Q: What does DFT (PBEsol) give for the (101) surface of tetragonal SmCo2Si2 in I4/mmm, #139 (d_slab = 10.8 Å)?
A: The workfunction is 4.67 eV.

Task: estimate the N12 result for the (110) surface of tetragonal RuNi3Al4 in P4/mmm, #123 (d_slab = 10.4 Å).
Answer: workfunction 4.58 eV

Q: What does BEEF-vdW give for the (001) surface of Y2Ge3 in Immm (4.2 Å film)?
A: The workfunction is 2.75 eV.

Q: What does hybrid DFT (HSE06) give for the (001) surface of orthorhombic Cu3ZnAl2 in Imma, #74 (d_slab = 12.5 Å)?
A: The workfunction is 4.71 eV.

Task: estimate the DFT (PBEsol) result for the (100) surface of ZrTaSi in P4/nmm (5.7 Å film).
Answer: workfunction 4.02 eV

Task: estimate the DFT (r2SCAN) result for the (100) surface of IrPdGe in P4/nmm (3.8 Å film).
Answer: workfunction 5.02 eV

Task: estimate the DFT-LDA result for an atomically thin sheet of rhombohedral CrMn3Te8 in R-3m, #166 (2L).
Answer: workfunction 5.05 eV

Q: What does vdW-DF give for the (100) surface of tetragonal IrPt in P4/nmm, #129 (d_slab = 5.5 Å)?
A: The workfunction is 5.58 eV.

Task: estimate the r²SCAN+SOC result for the (10-10) surface of rhombohedral Sc3Pt4In in R-3m, #166 (d_slab = 5.3 Å).
Answer: workfunction 3.76 eV

Task: estimate the DFT-LDA result for a film, in (101) orientation, of BaRu2As2 (~8 Å thick, indexed on the ordered crystal's axes, outermost As replaced by Sb).
Answer: workfunction 4.62 eV

Task: estimate the N12-SX result for the (11-20) surface of hexagonal ScInAl in P-6m2, #187 (d_slab = 7.0 Å).
Answer: workfunction 4.11 eV

Q: What does DFT (r2SCAN) give for the (10-11) surface of hexagonal ZrO (d_slab = 5.2 Å)?
A: The workfunction is 3.12 eV.

Task: estimate the DFT (PBEsol) result for a (10-10) film of Y3CuAl5 (about 12 Å thick (on the ordered crystal's own axes)).
Answer: workfunction 3.40 eV

Task: estimate the r²SCAN+rVV10 result for the (0001) surface of rhombohedral TaNi3 in R-3m, #166 (d_slab = 12.8 Å).
Answer: workfunction 5.13 eV

Task: estimate the optB88-vdW result for the (010) surface of monoclinic Ca3PdCu in P21/m, #11 (d_slab = 4.2 Å).
Answer: workfunction 1.99 eV

Task: estimate the DFT (PBEsol) result for the (001) surface of monoclinic Ti2IrGe2 in C2/m, #12 (d_slab = 8.4 Å).
Answer: workfunction 4.16 eV

Task: estimate the DFT (PBEsol) result for the (101) surface of Pt5PdCu4 in P4/mmm (10.8 Å film).
Answer: workfunction 5.14 eV

Q: What does SCAN+rVV10 give for the (10-10) surface of hexagonal MgCuP in P63mc, #186 (d_slab = 10.2 Å)?
A: The workfunction is 4.33 eV.

Task: estimate the DFT (r2SCAN) result for the (111) surface of AuCu3-type YSn3 (d_slab = 8.0 Å).
Answer: workfunction 3.95 eV

Task: estimate the HSE03 result for the (010) surface of monoclinic Ba2SrReO6 in C2/m, #12 (d_slab = 11.9 Å).
Answer: workfunction 2.54 eV

Q: What does DFT (PBEsol) give for a (101) film of CuInSn (about 11 Å thick ({111} on the underlying cubic axes))?
A: The workfunction is 4.22 eV.

Task: estimate the MS-PBEl result for the (10-10) surface of TaMoAs2 in P-3m1 (5.7 Å film).
Answer: workfunction 4.52 eV

Task: estimate the hybrid DFT (HSE06) result for the (10-10) surface of hexagonal Ti2Ge in P-62m, #189 (d_slab = 6.0 Å).
Answer: workfunction 4.03 eV

Task: estimate the DFT (r2SCAN) result for the (10-11) surface of rhombohedral Co2AgSn4 in R-3m, #166 (d_slab = 10.7 Å).
Answer: workfunction 4.43 eV

Task: estimate the DFT (PBEsol) result for a film, in (100) orientation, of SrPdZnSn2 (~9 Å thick, indexed on the ordered crystal's axes, outermost Pd replaced by Ni).
Answer: workfunction 3.77 eV

Q: What does DFT (PBEsol) give for the (110) surface of monoclinic Sc3MoN4 in P2/c, #13 (d_slab = 7.9 Å)?
A: The workfunction is 2.61 eV.

Q: What does hybrid DFT (HSE06) give for the (010) surface of monoclinic Mn2Fe3Pd in C2/m, #12 (d_slab = 7.0 Å) (remark: doubtful)?
A: The workfunction is 4.07 eV.

Q: What does HSE12s give for a film, in (100) orientation, of La3GeN (~10 Å thick, indexed on the ordered crystal's axes, outermost La replaced by Gd) (remark: doubtful: this k-mesh is coarse for a metal)?
A: The workfunction is 2.47 eV.

Task: estimate the DFT-LDA result for the (010) surface of AuAg4Al in Cmmm (12.5 Å film) (remark: doubtful).
Answer: workfunction 4.76 eV

Q: What does DFT-LDA give for the (110) surface of TiVMoCo in P4mm (4.3 Å film)?
A: The workfunction is 4.69 eV.

Q: What does TASK give for the (100) surface of tetragonal FePd2Cu in I4/mmm, #139 (d_slab = 3.9 Å)?
A: The workfunction is 4.38 eV.

Q: What does HSEsol give for the (110) surface of FeCoPt in I4mm (9.5 Å film)?
A: The workfunction is 4.68 eV.